Calculated properties

| compound | space group | case | theory | average nearest-neighbor outward relaxation at the defect site [Å] | maximum atomic displacement in the host lattice [Å] |
|---|---|---|---|---|---|
| TaMo3S3Se5 | P3m1 | neutral Se-on-Mo antisite (site 2 of 3), 36-atom cell | rev-vdW-DF2 | 0.158 | 0.207 |
| Ni<sub>2</sub>H | P-3m1, trigonal | neutral H vacancy (VH), 27-atom supercell | r²SCAN | -0.033 | 0.033 |
| AgGaBr<sub>2</sub>I<sub>2</sub> | P1, triclinic | neutral Ga-on-Br antisite (GaBr) (site 1 of 2), 30-atom supercell | HSE | -0.151 | 0.884 |
| HfIr<sub>2</sub>In | I4/mmm, tetragonal | neutral Ir-on-Hf antisite (IrHf), 32-atom supercell | r²SCAN | -0.048 | 0.090 |
| Ir7Zn | Fm-3m | neutral Ir vacancy (next to 10 Ir and 2 Zn), 32-atom cell | r²SCAN | -0.022 | 0.139 |
| SnSi<sub>11</sub> | P31m, trigonal | neutral Si vacancy (VSi) (site 2 of 5), 36-atom supercell | r²SCAN | -0.136 | 0.659 |
| Ti<sub>4</sub>RhBi<sub>2</sub> | C2/c, monoclinic | neutral Ti vacancy (VTi), 28-atom supercell | r²SCAN | -0.032 | 0.132 |
| La<sub>2</sub>Ni<sub>4</sub>InGa<sub>3</sub> | P-4m2, tetragonal | neutral Ga-on-La antisite (GaLa), 30-atom supercell | r²SCAN | -0.032 | 0.194 |